Simulation summary

According to r2SCAN, the recoil ejection of AlF from the surface of bare α-Al2O3(0001) treated so that O is replaced by 2 F (7.3 per nm²) (outward-normal kick to the whole AlF group, 1 Al-O and 2 Al-F bonds to the surface, Al 0.88 Å below the highest atom, 1.37 nm² cell, 0 K) has a pre-recoil average Bader net charge of the oxygen atoms bonded to it of -1.63 e.